SrMnSO6 (space group P312) by r2SCAN → ΘD (elastic) 573.4 K
magnesium beryllium zinc sulfide (MgBeZn2S4) (space group I-42m) by PBEsol → ΘD (elastic) 403.6 K
LiNbTe2 (space group P63/mmc) by PBEsol → ΘD (elastic) 275.3 K
Sr2MgTe3 (space group P-3m1) by r2SCAN → ΘD (elastic) 216.5 K